Q: What does r2SCAN give for Sc₄LiCu₂Zn (space group R-3m)?
A: The mean density of states in a window of roughly ±0.2 eV centred on EF is 0.799 states/eV per atom, the isotropic shear modulus μ (Hill approximation) is 36.25 GPa, the polycrystalline Young's modulus (Hill) is 93.57 GPa, the second-order elastic constant C11 is 130.2 GPa, the second-order elastic constant C12 is 51.66 GPa and the second-order elastic constant C13 is 44.20 GPa.

Q: What does PBEsol give for Nb3TaRu4 (space group P4/mmm)?
A: The mean density of states in a window of roughly ±0.2 eV centred on EF is 0.894 states/eV per atom, the isotropic shear modulus μ (Hill approximation) is 80.17 GPa, the polycrystalline Young's modulus (Hill) is 217.2 GPa, the second-order elastic constant C11 is 412.7 GPa, the second-order elastic constant C12 is 151.8 GPa and the second-order elastic constant C13 is 187.1 GPa.

Q: What does PBEsol give for Ti₂Ag₃ (space group I4/mmm) (at 5 GPa)?
A: The mean density of states in a window of roughly ±0.2 eV centred on EF is 0.947 states/eV per atom, the spin polarization ratio near the Fermi energy is -6.02 % and the maximum local spin moment is 0.481 μB.

Q: What does HSE06 give for Mo₅Pt₄Mn (space group P4/mmm) (remark: doubtful)?
A: The mean density of states in a window of roughly ±0.2 eV centred on EF is 0.623 states/eV per atom.

Task: estimate the LDA result for LaPtIn4Ga2 (space group P4/mmm).
Answer: mean density of states in a window of roughly ±0.2 eV centred on EF 0.312 states/eV per atom

Task: estimate the WC result for PtAu₂AgIn₂ (space group R3m) (at 6 GPa).
Answer: mean density of states in a window of roughly ±0.2 eV centred on EF 0.374 states/eV per atom

Task: estimate the vdW-DF-cx result for HfMoCo₂Si₄ (space group Pmmm).
Answer: mean density of states in a window of roughly ±0.2 eV centred on EF 0.567 states/eV per atom

Task: estimate the MS-PBEl result for AuNiSn (space group P-62m) (+1.6% biaxial strain in the (11-20) plane, other dimensions held).
Answer: mean density of states in a window of roughly ±0.2 eV centred on EF 0.594 states/eV per atom

Q: What does r2SCAN+rVV10 give for ZrPtSe₂Te₂ (space group P-3m1)?
A: The mean density of states in a window of roughly ±0.2 eV centred on EF is 0.198 states/eV per atom.

Q: What does optB88-vdW give for PtFePdNi (space group P2/m)?
A: The mean density of states in a window of roughly ±0.2 eV centred on EF is 1.015 states/eV per atom, the avg. Fermi velocity vF is 2.964 10⁵ m/s, the spin polarization ratio near the Fermi energy is -63.45 % and the maximum local spin moment is 2.988 μB.

Task: estimate the r2SCAN result for VHg (space group P2₁/m) (remark: doubtful).
Answer: mean density of states in a window of roughly ±0.2 eV centred on EF 0.875 states/eV per atom

Task: estimate the LDA result for HfV₂C₂ (space group Immm).
Answer: mean density of states in a window of roughly ±0.2 eV centred on EF 0.351 states/eV per atom

Q: What does r2SCAN give for MnFeCoNi (space group R3m)?
A: The mean density of states in a window of roughly ±0.2 eV centred on EF is 0.832 states/eV per atom, the avg. Fermi velocity vF is 2.897 10⁵ m/s, the spin polarization ratio near the Fermi energy is -51.56 % and the maximum local spin moment is 2.944 μB.

Task: estimate the r2SCAN result for ordered NiGe₀.₅Si₀.₅ (space group P2₁).
Answer: mean density of states in a window of roughly ±0.2 eV centred on EF 0.351 states/eV per atom

Q: What does r2SCAN+rVV10 give for Nb₇Ni (space group Im-3m)?
A: The mean density of states in a window of roughly ±0.2 eV centred on EF is 0.935 states/eV per atom.

Q: What does PBEsol give for YZnSn₂ (space group P4/nmm)?
A: The mean density of states in a window of roughly ±0.2 eV centred on EF is 0.412 states/eV per atom.